Calculated properties

## a-Ga-Zn-O (cation ratio Ga:Zn = 1:1), Zn atom (bonded to 5 O; to 4 O without the defect; 2.83 Å from the defect) at an O vacancy (charge +2; the missing O was bonded to 1 Ga and 2 Zn; nearest metals Zn at 1.9 Å, Ga at 2.4 Å, Zn at 2.4 Å, Ga at 2.7 Å and Zn at 2.8 Å)
HSE06 on r2SCAN geometries results
remark: such values missed their lab check; a learned potential made the glass; the sign means little, as η is near 1
QCC C_Q for Zn-67: -12.6 MHz

## rock salt magnesium oxide, complex formed by a Ga substitutional on Mg and a F substitutional on O, charge +1, spin 1/2, about C4v symmetry, nucleus: O with 6 Mg at 2.07 to 2.14 Å, 3.67 Å from the atom with the most spin, mean of 4 alike
HSE06 results
remark: this charge is never the stable one
integrated p spin density inside the atomic PAW sphere: 0.001 electrons

## β-Ga2O3 (space group C2/m), Si on Ga's site next to a vacancy of Ga, charge -2, at a 4-fold site of Ga, Ci but nearly C2h symmetry
HSE06 at r2SCAN's lattice results
average distance between the defect Si atom and 2 neighboring O atoms: 1.743 Å

## a-Ga-Zn-O (cation ratio Ga:Zn = 5:1), O atom (bonded to 3 Ga; 3.68 Å from the defect) at an O vacancy with two H 2.7 and 4.2 Å away (charge +2; as one H on metal and a hydroxyl; the missing O was bonded to 3 Ga; the metals nearest to the vacant site are Ga at 2.0 Å, Ga at 2.1 Å, Ga at 2.4 Å, Ga at 2.8 Å and Ga at 3.4 Å)
HSE06 on r2SCAN geometries results
remark: such values missed their lab check; a learned potential made the glass
¹⁷O NMR quadrupolar coupling parameter C_Q: 4.95 MHz

## a Si dangling bond (backed by three O) near the interface of SiO2 on Si0.75Ge0.25(001) strained to Si, 3.6 Å into the amorphous SiO2 from interface 2, total charge 0, reaction: Si-H + H2S → Si-SH + H2
r2SCAN+rVV10 results
remark: one path at one site in one model; not checked against measurements
forward energy barrier: 1.70 eV

## a single W adatom at a B step (with a triangular microfacet) of Ir(111)
r2SCAN+rVV10 results
remark: this method missed its lab check on barriers; the search for paths was incomplete; the adatom is metastable, as it's lower once it enters or rearranges the surface; a saddle lies slightly off the traced path
terrace hopping barrier, upper terrace: 0.664 eV
step-descent barrier by hopping, from the upper step edge: 0.537 eV
ΔE$_{ES}$ for the hopping mechanism, E$_{TS}$(descent) − E$_{TS}$(terrace): 0.243 eV
step-descent barrier by exchange, from the upper step edge: 0.371 eV
Schwoebel barrier for exchange at the step edge (descent saddle less terrace saddle): 0.077 eV

## bixbyite indium oxide (space group Ia$\bar{3}$), complex formed by a Mg substitutional on In and a Ga substitutional on In, charge 0, spin 1/2, on the In site with 6 O at a mean 2.18 Å and the In site with 6 O at a mean 2.19 Å, about C1 symmetry, nucleus: O with 1 Ga at 2.15 Å, 1 Mg at 2.15 Å and 1 In at 2.33 Å, with the most spin
HSE06 results
remark: a lower, rearranged state exists
smallest-magnitude principal value of the ¹⁷O hyperfine tensor: 64.5 MHz
intermediate-magnitude principal value of the ¹⁷O hyperfine tensor: 67.1 MHz
largest-magnitude principal value of the ¹⁷O hyperfine tensor: -279 MHz
core-polarization contribution to the ¹⁷O isotropic hyperfine coupling constant: 99.9 MHz

## bare Rh(111) surface, Cl atom (bonded to Mo, and to 2 Rh of the surface; one of 2 alike) of intact adsorbed MoCl5, coverage 1.01 per nm²
r2SCAN+rVV10 results
remark: includes a rearrangement of the slab
interatomic distance between bonded Cl and Mo atoms: 2.59 Å
min. Cl-Rh bond length (to surface): 2.43 Å
maximum Cl–Rh bond distance to the substrate: 2.52 Å
height above the topmost non-hydrogen atom of the adsorbate-free surface: 2.1 Å